When orthorhombic ordered AlAs₀.₅Sb₀.₅ in Pmm2 is calculated with DFT (PBEsol), the hole mass (harmonic mean over directions) is 0.289 m_e, the shear modulus (Hill average) is 33.51 GPa, the Young's modulus (Hill average) is 85.05 GPa, the Poisson's ratio (Hill average) is 0.269 and the Vickers hardness (empirical estimate) is 5.060 GPa.
We ran r2SCAN meta-GGA on tetragonal Ta₂Pd in I4/mcm (cell parameters taken from Ta₂Ni) and found that its mean distance to the nearest neighbour is 2.568 Å and its mean distance from the Pd site to its 10 nearest neighbours is 2.597 Å.